Q: What does r2SCAN with independent particles and HSE06's gap, at 589 nm give for cubic Mg3Al2Si3O12 in #230 (gap: HSE06, wavelength: 589, thickness: 500)?
A: The refractive index at 589 nm, if that lies below the direct gap is 1.69 and the birefringence at 589 nm, if that lies below the direct gap is 0.000.

Task: estimate the r2SCAN+U with independent particles and HSE06's gap, at 589 nm result for rhombohedral MnHfO3 in #161 (gap: HSE06, wavelength: 589, thickness: 500).
Answer: refractive index at 589 nm, if that lies below the direct gap 2.07 and birefringence at 589 nm, if that lies below the direct gap 0.039

Task: estimate the r2SCAN with independent particles and HSE06's gap, at 589 nm result for cubic Cs2RbLuH6 in #225 (gap: HSE06, wavelength: 589, thickness: 500).
Answer: refractive index at 589 nm, if that lies below the direct gap 1.76 and birefringence at 589 nm, if that lies below the direct gap 0.000

Task: estimate the r2SCAN with independent particles and HSE06's gap, at 589 nm result for Y2ThSiON4 in I4/mcm (gap: HSE06, wavelength: 589, thickness: 500).
Answer: refractive index at 589 nm, if that lies below the direct gap 2.61 and birefringence at 589 nm, if that lies below the direct gap 0.011

Q: What does r2SCAN with independent particles and HSE06's gap, at 589 nm give for cubic pyrochlore scandium digermanate (gap: HSE06, wavelength: 589, thickness: 500)?
A: The refractive index at 589 nm, if that lies below the direct gap is 2.02 and the birefringence at 589 nm, if that lies below the direct gap is 0.000.

Task: estimate the r2SCAN+rVV10 with independent particles and HSE06's gap, at 589 nm result for monoclinic Be3ReO2(OH)N2 in #6 (gap: HSE06, wavelength: 589, thickness: 500).
Answer: refractive index at 589 nm, if that lies below the direct gap 2.54 and birefringence at 589 nm, if that lies below the direct gap 0.457

Q: What does r2SCAN with independent particles and HSE06's gap, at 589 nm give for monoclinic K15Sc7Ir8O30 in #12 (gap: HSE06, wavelength: 589, thickness: 500)?
A: The refractive index at 589 nm, if that lies below the direct gap is 2.12 and the birefringence at 589 nm, if that lies below the direct gap is 0.193.

Q: What does r2SCAN with independent particles and HSE06's gap, at 589 nm give for orthorhombic Ca9CdO10 in #65 (gap: HSE06, wavelength: 589, thickness: 500)?
A: The refractive index at 589 nm, if that lies below the direct gap is 1.90 and the birefringence at 589 nm, if that lies below the direct gap is 0.003.

Task: estimate the r2SCAN with independent particles and HSE06's gap, at 589 nm result for triclinic Mg7RuMo16O56 in #1 (gap: HSE06, wavelength: 589, thickness: 500).
Answer: refractive index at 589 nm, if that lies below the direct gap 2.12 and birefringence at 589 nm, if that lies below the direct gap 0.102

Task: estimate the r2SCAN+rVV10 with independent particles and HSE06's gap, at 589 nm result for CaMgBiI in P-3m1 (gap: HSE06, wavelength: 589, thickness: 500).
Answer: refractive index at 589 nm, if that lies below the direct gap 3.11 and birefringence at 589 nm, if that lies below the direct gap 0.211

Task: estimate the r2SCAN+rVV10 with independent particles and HSE06's gap, at 589 nm result for tetragonal Na2Zn11S12 in #115 (gap: HSE06, wavelength: 589, thickness: 500).
Answer: refractive index at 589 nm, if that lies below the direct gap 2.35 and birefringence at 589 nm, if that lies below the direct gap 0.001

Task: estimate the r2SCAN with independent particles and HSE06's gap, at 589 nm result for monoclinic Sn3V4O16 in #12 (gap: HSE06, wavelength: 589, thickness: 500).
Answer: refractive index at 589 nm, if that lies below the direct gap 2.05 and birefringence at 589 nm, if that lies below the direct gap 0.078